Computed values

With HSE06-D3(BJ)//r²SCAN+rVV10, we obtain for the etch step (*Si)SiF3 + HF(g) + NH3(g) → *SiH + NH3(g) + SiF4(g) (HF breaking the last Si-Si back bond, with NH3 as the proton's relay; once the site has reacted with 2 HF) on H-covered Si(110) with one adatom bound to each topmost Si (cell area 1.25 nm²) (remark: r2SCAN+rVV10 missed its lab check on barriers) an energy barrier from the adsorbed reactants to the transition state of 0.59 eV.
Calculations on the etch step (*O)SiF3 + HF(g) + iPrOH(g) → *OH + CH3(CH(CH3)(OH))(g) + SiF4(g) (HF breaking the last Si-O back bond, with iPrOH as the proton's relay; once the site has reacted with 1 HF) on hydroxylated low-quartz SiO2(0001) with 9.7 geminal Si-OH per nm² (1.44 nm² supercell) with ωB97M-V//r²SCAN+rVV10 (remark: r2SCAN+rVV10 missed its lab check on barriers) yield an intrinsic activation energy (relative to the adsorbed reactant) of 1.16 eV, a transition-state energy relative to the separated reactants of -0.18 eV, a reverse barrier from the adsorbed products of 0.65 eV and an overall energy barrier, desorption included (largest energy rise from any state to any later state) of 1.17 eV.
With RPBE//r²SCAN+rVV10, we obtain for the reaction N-H* + Al(OMe)3 → N-Al(OMe)2* + MeOH (first ligand exchange) on β-Si3N4(0001) with 6.0 NH2 and 6.0 NH per nm² (1.50 nm² cell) (remark: r2SCAN+rVV10 missed its lab check on barriers; a higher saddle may lie on the way; a lower path may exist) an Ea (from the adsorbed state) of 2.22 eV, a transition-state energy relative to the separated reactants of 1.34 eV and a reverse barrier from the adsorbed products of 0.67 eV.
Calculations on the etch step (*Ge)SiH(OH)2 + H2O(g) → *GeH + SiH(OH)3(g) (H2O breaking the last Si-Ge back bond) on H-covered Ge(111) with one adatom bound to each topmost Ge (cell area 1.25 nm²) with HSE06-D3(BJ)//r²SCAN+rVV10 with a ωB97M-V cluster correction (remark: r2SCAN+rVV10 missed its lab check on barriers) yield an energy barrier from the adsorbed reactants to the transition state of 1.13 eV, a transition-state energy relative to the separated reactants of 0.74 eV and a reverse barrier from the adsorbed products of 1.75 eV.
With rev-vdW-DF2//r²SCAN+rVV10, we obtain for the etch step H2O2(g) → H2O (near the surface, with no covalent bond to it) + O (on the site's neighbour Si and a further Si), with the surface's Si-Si parted (the first reaction of H2O2 near the Ge-Si back bond of (*Ge)(*Si)(*SiH)GeH) on Si0.5Ge0.5(100)-(2×1), with one H on each dimer atom (near the site: one Si that starts bonded to Si at 2.34, Si at 2.36, Si at 2.39 and Ge at 2.40 Å, 1.22 nm² cell) (remark: r2SCAN+rVV10 missed its lab check on barriers; another bond may react more easily; one random arrangement of the alloy) an energy barrier from the adsorbed reactants to the transition state of 0.57 eV, a transition-state energy relative to the separated reactants of 0.28 eV, a reverse activation energy of 4.88 eV and an effective barrier (largest energy rise from an earlier to a later state along the pathway) of 0.57 eV.
Calculations on the reaction Ge-S + HBr → Ge-Br + H-S of one molecule with one Ge-S bond in amorphous-phase GeS2 (for the bond with the lowest-energy transition state found) with PBE0-D3(BJ) on r²SCAN+rVV10 geometries (remark: barely checked against measurements; a learned potential made the glass; probably about 0.2 eV too low, to judge by coupled cluster on molecules; the molecule may have easier ways to react) yield an Ea (from the molecule's lowest state next to the bond) of 0.01 eV.
With RPBE//r²SCAN+rVV10, we obtain for the reaction O-AlMe2* + H2O → O-AlMe(OH)* + CH4 (co-reactant's ligand exchange; following O-H* + AlMe3 → O-AlMe2* + CH4; the grafted Al is bonded to one O and one OH of the surface) on a-HfO2 with 6.7 OH/nm² (1.19 nm² supercell) (remark: r2SCAN+rVV10 missed its lab check on barriers; a higher saddle may lie on the way; one patch of a glass that a learned potential made; the barrier may be largely the molecule's release from another site) a highest minimum-to-saddle barrier of 0.59 eV, a transition-state energy relative to the separated reactants of 0.64 eV and an overall activation energy, largest rise from any state to a later one, with desorption included of 0.64 eV.
With r²SCAN+rVV10, we obtain for the reaction NH2* → NH* + H* (decomposition of an adsorbed fragment; the group's H moves to a surface Si atom that is bonded to its site) at the two atoms of one dimer (Si-NH2 and bare Si) on otherwise H-covered 3C-SiC(001)-2×1 (1.52 nm² cell) (remark: this method missed its lab check on barriers; the reference surface relaxed to a lower form) an activation energy of 2.47 eV.
Calculations on the reaction OH* + AcOH → OAc* + H2O (surface group's replacement) on hydroxylated anatase TiO2(001), with 4.7 terminal OH per nm² (1.28 nm² cell) with r²SCAN+rVV10 (remark: not checked against measurements; a higher saddle may lie on the way; the saddle covers only a later part of the step) yield an activation barrier from the adsorbed state of 0.31 eV, a transition-state energy relative to the separated reactants of -0.67 eV and an overall activation energy, largest rise from any state to a later one, with desorption included of 0.90 eV.
Calculations on the reaction O-AlMe2* + H2O → O-AlMe(OH)* + CH4 (co-reactant's ligand exchange; following O-H* + AlMe3 → O-AlMe2* + CH4; the grafted Al is bonded to one O and one OH of the surface) on hydroxylated (0001) surface of hexagonal La2O3 with 10.0 OH groups per nm² (1.20 nm² supercell) with rev-vdW-DF2//r²SCAN+rVV10 (remark: r2SCAN+rVV10 missed its lab check on barriers; a higher saddle may lie on the way; the barrier may be largely the molecule's release from another site) yield an activation barrier from the adsorbed state of 1.15 eV, a transition-state energy relative to the separated reactants of 0.22 eV and a reverse barrier from the adsorbed products of 2.00 eV.